First-principles data

- Cr on Te's site in free-standing monolayer 2H-MoTe2: HSE06 (remark: r2SCAN+rVV10 and HSE06 give different structures; such sites, shapes and spins missed their lab check) distance from the Cr atom to its nearest neighbour, Mo (charge -1) 2.75 Å, Bader charge of the Cr atom (charge -1) 0.51 e